{"formula": "VFeGa", "sg": "I4mm, no. 107", "xc": "MACE-MPA-0 (machine-learned potential)", "atomic volume [Å³ per atom]": 12.7}
{"formula": "AgAuCu₂In₈", "sg": "I4/mmm, no. 139", "xc": "mBEEF", "atomic volume [Å³ per atom]": 22.1}